DFT results

crystal & symmetry & functional & remark & mixing energy relative to BaO$_2$ and SrO$_2$ in the I4/mmm structure [meV per atom] \\
\hline
BaSr$_3$O$_8$ & Immm, orthorhombic & PBEsol & doubtful: the cell and its end members may not have kept one structure & 14.87 \\